Computed values

Compound; Symmetry; Method; Result
Sr-Cu-In compound SrCu10In; Pmmm; r2SCAN; "electric field gradient Vzz at Sr 5.33 ×10²¹ V/m²; electric field gradient asymmetry η at the strontium nucleus 0.17; modulus of the strontium nuclear quadrupole coupling e²Qq/h 39.3 MHz; Sr NQR frequency ν_NQR (highest line) 6.53 MHz; electric field gradient Vzz at In 13.9 ×10²¹ V/m²; electric field gradient asymmetry η at the indium nucleus 0.17"
Ba-Ag-Ga compound Ba3Ag9Ga2; Immm; r2SCAN; "electric field gradient Vzz at Ga 4.52 ×10²¹ V/m²; electric field gradient asymmetry η at the gallium nucleus 0.92; modulus of the gallium nuclear quadrupole coupling e²Qq/h 18.7 MHz; Ga NQR frequency ν_NQR (highest line) 10.6 MHz"
CuAg2P4O12; C2/c; r2SCAN+U; "electric field gradient Vzz at Ag 11.4 ×10²¹ V/m²; electric field gradient asymmetry η at the silver nucleus 0.36; electric field gradient Vzz at Cu -19.9 ×10²¹ V/m²; electric field gradient asymmetry η at the copper nucleus 0.04; modulus of the copper nuclear quadrupole coupling e²Qq/h 106 MHz; Cu NQR frequency ν_NQR (highest line) 53.0 MHz"
Fe4P6ON12; I-43m; r2SCAN; "electric field gradient Vzz at Fe 15.9 ×10²¹ V/m²; electric field gradient asymmetry η at the iron nucleus 0.10; electric field gradient Vzz at P -1.01 ×10²¹ V/m²; electric field gradient asymmetry η at the phosphorus nucleus 0.17; electric field gradient Vzz at O 0.106 ×10²¹ V/m²; electric field gradient asymmetry η at the oxygen nucleus 0.37"
iron ruthenium iodide Fe2RuI8; C2/m; r2SCAN+U+rVV10; "electric field gradient Vzz at Fe 3.08 ×10²¹ V/m²; electric field gradient asymmetry η at the iron nucleus 0.51; electric field gradient Vzz at Ru -7.94 ×10²¹ V/m²; electric field gradient asymmetry η at the ruthenium nucleus 0.91; modulus of the ruthenium nuclear quadrupole coupling e²Qq/h 88.3 MHz; Ru NQR frequency ν_NQR (highest line) 23.7 MHz"
Pt-Ag-Au compound PtAgAu2; P4/mmm; r2SCAN; "electric field gradient Vzz at Ag 2.14 ×10²¹ V/m²; electric field gradient asymmetry η at the silver nucleus 0.00"
tantalum molybdenum arsenide Ta4MoAs4; I4/m; r2SCAN; "electric field gradient Vzz at Ta -12.0 ×10²¹ V/m²; electric field gradient asymmetry η at the tantalum nucleus 0.12; modulus of the tantalum nuclear quadrupole coupling e²Qq/h 921 MHz; Ta NQR frequency ν_NQR (highest line) 197 MHz; electric field gradient Vzz at Mo -8.10 ×10²¹ V/m²; electric field gradient asymmetry η at the molybdenum nucleus 0.00"
La-Rh-Sn compound La5Rh2Sn; I4/mcm; r2SCAN; "electric field gradient Vzz at Rh -2.80 ×10²¹ V/m²; electric field gradient asymmetry η at the rhodium nucleus 0.84; electric field gradient Vzz at Sn -3.41 ×10²¹ V/m²; electric field gradient asymmetry η at the tin nucleus 0.00"
Ti3Rh2Ir; P4/mmm; r2SCAN; "electric field gradient Vzz at Rh 4.93 ×10²¹ V/m²; electric field gradient asymmetry η at the rhodium nucleus 0.00"
LaAmO4; R-3m; r2SCAN; "electric field gradient Vzz at La -0.16 ×10²¹ V/m²; electric field gradient asymmetry η at the lanthanum nucleus 0.00; modulus of the lanthanum nuclear quadrupole coupling e²Qq/h 0.802 MHz; La NQR frequency ν_NQR (highest line) 0.172 MHz"
Ti-Co compound TiCo2; P63/mmc; r2SCAN; "electric field gradient Vzz at Ti 0.12 ×10²¹ V/m²; electric field gradient asymmetry η at the titanium nucleus 0.00; modulus of the titanium nuclear quadrupole coupling e²Qq/h 0.723 MHz; Ti NQR frequency ν_NQR (highest line) 0.155 MHz"
La2NI2F; Ibam; r2SCAN+rVV10; "electric field gradient Vzz at La 13.7 ×10²¹ V/m²; electric field gradient asymmetry η at the lanthanum nucleus 0.09; modulus of the lanthanum nuclear quadrupole coupling e²Qq/h 68.2 MHz; La NQR frequency ν_NQR (highest line) 14.6 MHz; electric field gradient Vzz at N 0.79 ×10²¹ V/m²; electric field gradient asymmetry η at the nitrogen nucleus 0.72"
Y6NiTe5; C2/m; r2SCAN+rVV10; "electric field gradient Vzz at Ni -1.55 ×10²¹ V/m²; electric field gradient asymmetry η at the nickel nucleus 0.18; modulus of the nickel nuclear quadrupole coupling e²Qq/h 6.09 MHz; Ni NQR frequency ν_NQR (highest line) 3.06 MHz"
RbDy2Cl7; Pnma; r2SCAN+rVV10; "electric field gradient Vzz at Rb 2.34 ×10²¹ V/m²; electric field gradient asymmetry η at the rubidium nucleus 0.04; modulus of the rubidium nuclear quadrupole coupling e²Qq/h 7.54 MHz; Rb NQR frequency ν_NQR (highest line) 3.77 MHz"
Au2CuAl; Cm; r2SCAN; "electric field gradient Vzz at Cu -2.34 ×10²¹ V/m²; electric field gradient asymmetry η at the copper nucleus 0.68; modulus of the copper nuclear quadrupole coupling e²Qq/h 12.5 MHz; Cu NQR frequency ν_NQR (highest line) 6.69 MHz; electric field gradient Vzz at Al -0.49 ×10²¹ V/m²; electric field gradient asymmetry η at the aluminum nucleus 0.71"
Sr-Mg-Pd-Sn compound SrMgPdSn2; I-4m2; r2SCAN; "electric field gradient Vzz at Sr 1.25 ×10²¹ V/m²; electric field gradient asymmetry η at the strontium nucleus 0.00; modulus of the strontium nuclear quadrupole coupling e²Qq/h 9.25 MHz; Sr NQR frequency ν_NQR (highest line) 1.54 MHz; electric field gradient Vzz at Mg -0.31 ×10²¹ V/m²; electric field gradient asymmetry η at the magnesium nucleus 0.00"
cesium lithium gallium sulfide Cs2Li3GaS4; Ibam; r2SCAN; "electric field gradient Vzz at Cs -3.40 ×10²¹ V/m²; electric field gradient asymmetry η at the cesium nucleus 0.51; modulus of the cesium nuclear quadrupole coupling e²Qq/h 0.282 MHz; Cs NQR frequency ν_NQR (highest line) 0.059 MHz; electric field gradient Vzz at Ga 1.52 ×10²¹ V/m²; electric field gradient asymmetry η at the gallium nucleus 0.19"
Sc2Zn3Sn; Fmmm; r2SCAN; "electric field gradient Vzz at Sn 5.10 ×10²¹ V/m²; electric field gradient asymmetry η at the tin nucleus 0.00"
lanthanum iridium palladium antimonide LaIrPdSb2; P4/nmm; r2SCAN; "electric field gradient Vzz at La 1.78 ×10²¹ V/m²; electric field gradient asymmetry η at the lanthanum nucleus 0.00; modulus of the lanthanum nuclear quadrupole coupling e²Qq/h 8.87 MHz; La NQR frequency ν_NQR (highest line) 1.90 MHz; electric field gradient Vzz at Pd -1.94 ×10²¹ V/m²; electric field gradient asymmetry η at the palladium nucleus 0.00"
Rh-Pd-Cu compound RhPd4Cu5; P4/mmm; r2SCAN; "electric field gradient Vzz at Rh -1.17 ×10²¹ V/m²; electric field gradient asymmetry η at the rhodium nucleus 0.00"
YBiO2Se; P21/m; r2SCAN; "electric field gradient Vzz at Y 4.17 ×10²¹ V/m²; electric field gradient asymmetry η at the yttrium nucleus 0.45; electric field gradient Vzz at Bi -19.3 ×10²¹ V/m²; electric field gradient asymmetry η at the bismuth nucleus 0.45; modulus of the bismuth nuclear quadrupole coupling e²Qq/h 197 MHz; Bi NQR frequency ν_NQR (highest line) 32.2 MHz"
potassium silver selenide KAgSe; P63/mmc; r2SCAN+rVV10; "electric field gradient Vzz at Se -15.6 ×10²¹ V/m²; electric field gradient asymmetry η at the selenium nucleus 0.00"
SnTl2As2Se6; P-3; r2SCAN+rVV10; "electric field gradient Vzz at Tl -0.61 ×10²¹ V/m²; electric field gradient asymmetry η at the thallium nucleus 0.00; electric field gradient Vzz at Sn -1.29 ×10²¹ V/m²; electric field gradient asymmetry η at the tin nucleus 0.00; electric field gradient Vzz at As -16.0 ×10²¹ V/m²; electric field gradient asymmetry η at the arsenic nucleus 0.00"
RePbO4I; Pmn21; r2SCAN; "electric field gradient Vzz at I 15.2 ×10²¹ V/m²; electric field gradient asymmetry η at the iodine nucleus 0.83; modulus of the iodine nuclear quadrupole coupling e²Qq/h 253 MHz; I NQR frequency ν_NQR (highest line) 68.7 MHz"